Computed values

MACE-MPA-0 (machine-learned potential) gives KBa3Ru2O9 (P6_3/mmc, #194) a Hill-averaged shear modulus GH of 29.66 GPa, a Young's modulus (Voigt–Reuss–Hill average) of 76.63 GPa, a single-crystal elastic constant C11 of 106.3 GPa, a single-crystal elastic constant C12 of 48.10 GPa, a single-crystal elastic constant C13 of 34.22 GPa and a single-crystal elastic constant C33 of 107.0 GPa.